First-principles data

HgZnSeTe [R3m]
functional: Stillinger-Weber (force field)
isotropic shear modulus μ (Hill approximation): 20.69 GPa
isotropic Young's modulus in the Voigt–Reuss–Hill (VRH) scheme: 54.98 GPa
elastic tensor component C11: 79.53 GPa
elastic tensor component C12: 38.67 GPa
elastic tensor component C13: 38.27 GPa
elastic tensor component C33: 91.98 GPa